First-principles data

HSEsol predicts that trigonal Hg3In2S6 (P3m1, no. 156) has a computed band gap of 0.18 eV.
PET-MAD-S 1.6 (machine-learned potential) predicts that tetragonal Tl2CdGeTe4 (I-42m, no. 121) (-1% strain applied along the [001] axis) has a lowest zone-center optical phonon frequency (negative if imaginary) of 21.26 1/cm.
rev-vdW-DF2 gives hexagonal ordered W0.5Mo0.5SeTe (P-6m2, no. 187) (-1% strain applied along the [11-20] axis) a computed smallest valence-to-conduction band gap at the same k-point of 0.845 eV.
AM05 gives cubic gold (Fm-3m, no. 225) a density of states within about 0.2 eV of the Fermi energy of 0.283 states/eV per atom, a mean Fermi velocity ⟨vF⟩ of 13.40 10⁵ m/s, a VRH shear modulus G of 25.01 GPa, an E_Hill of 71.58 GPa, an elastic constant C11 of 191.5 GPa and an elastic constant C12 of 163.8 GPa. As measured, Au (Fm-3m) has a shear modulus of 27.5 GPa, a Young's modulus of 79 GPa (annealed), a C11 of 186 GPa (single crystal, 298 K, adiabatic) and a C12 of 157 GPa (fcc).
GGA-PBEsol gives monoclinic ordered Ga0.2Al0.8P (Cm, no. 8) ((001)-plane biaxial strain: -1%) a hole conductivity effective mass (directional harmonic mean) of 0.323 mₑ, an elastic strain energy of 2.049 meV/atom and an average of the two in-plane principal stresses (tension taken as positive) of -1.567 GPa.
GGA-PBEsol predicts that K3TaNb2O9 (Amm2) (+4.5% biaxial strain in the (100) plane, other dimensions held) has an elastic strain energy of 33.77 meV/atom and an average of the two in-plane principal stresses (tension taken as positive) of 7.721 GPa.
DFT-LDA predicts that Cu2Al3 (P-3m1) (+0.8% biaxial strain in the (0001) plane) has a density of states within about 0.2 eV of the Fermi energy of 0.258 states/eV per atom, an elastic strain energy of 1.644 meV/atom and an average of the two in-plane principal stresses (tension taken as positive) of 2.111 GPa.
GGA-PBEsol gives trigonal Pb2GeS2Se (P3m1, no. 156) a conduction-band effective mass of 0.21 mₑ.
SevenNet-0 (machine-learned potential) predicts that orthorhombic HfVSi4 (Amm2, no. 38) (pressure: 20 GPa) has a V/N of 13.2 Å³ per atom.
rev-vdW-DF2 predicts that tetragonal ordered Zr0.25Ti0.75O2 (P-4m2, no. 115) ((110)-plane biaxial strain: -2.4%) has a conduction-band effective mass of 0.62 mₑ.
GGA-PBE gives RbKHgO2 (I4mm) (-1.2% uniaxial strain along [001]) a lowest zone-center optical phonon frequency (negative if imaginary) of 60.25 1/cm, an orientationally averaged electronic relative permittivity εr,∞ of 3.025, a static refractive index n(0) averaged over directions of 1.739 and an extraordinary minus ordinary refractive index of 0.236.
SevenNet-l3i5 (machine-learned potential) predicts that monoclinic MgSnAl4O8 (C2/m, no. 12) has a V/N of 10.8 Å³ per atom.
GGA-PBEsol gives w-BN (P63mc) (-1.6% biaxial strain in the (11-20) plane) an a of 2.514 Å, a lattice parameter c of 4.138 Å, a volumetric mass density of 3.602 g/cm^3, an average nearest-neighbor distance of 1.539 Å, a shortest N–X distance (X in the first shell) of 1.539 Å and a longest N bond length in the first coordination shell of 1.553 Å. In experiments on unstrained BN (w-BN, P63mc), a = 2.55, c = 4.213 Å (298 K, X-ray structural analysis). In experiments on unstrained BN (wurtzite, P63mc), the density is 3.48 g/cm³ (300 K).
PET-OMat-S (machine-learned potential) gives monoclinic Ta3Co8Al (C2/m, no. 12) (pressure: 3 GPa) a V/N of 12.2 Å³ per atom.
GGA-PBE predicts that Ba3TiO5 (I4/mcm) (-0.5% biaxial strain in the (110) plane) has a V/N of 18.2 Å³ per atom.
GGA-PBEsol gives tetragonal ordered GaTe0.5S0.5 (P4/mmm, no. 123) (pressure: 4 GPa) a relative volume variation of -5.225 %.
PET-OMat-S (machine-learned potential) gives monoclinic KFeSe2 (C2/c, no. 15) ((001)-plane biaxial strain: -3%) (remark: not the ground state) a V/N of 26.6 Å³ per atom.
Tersoff (force field) predicts that wurtzite Si0.5Ge0.5 ((11-20)-plane biaxial strain: -2.4%) has a V/N of 20.5 Å³ per atom.
GGA-PBEsol predicts that cubic Cs2PdAuF6 (Fm-3m, no. 225) has a density of states within about 0.2 eV of the Fermi energy of 0.316 states/eV per atom.
r²SCAN predicts that trigonal MgZn2O3 (P3m1, no. 156) (P3m1 chemical order, 17% hetero-pairs) has an energy per atom referenced to the P3m1-ordered phase with 33% unlike pairs of 1.792 meV/atom.
HSE06@PBE gives trigonal GaAl5P6 (P3m1, no. 156) a computed smallest valence-to-conduction band gap at the same k-point of 3.054 eV.
r²SCAN predicts that orthorhombic ordered InP0.75As0.25 (Amm2, no. 38) (remark: doubtful) has a static εr of 13.4.
GGA-PBEsol predicts that monoclinic SrSnO2 (P21/m, no. 11) (strained +2.25% in shear between [001] and [010]) has a conduction-band effective mass of 0.94 mₑ.
SCAN predicts that theta-alumina (+1.6% biaxial strain in (001), no Poisson relaxation) has a conduction-band effective mass of 0.38 mₑ.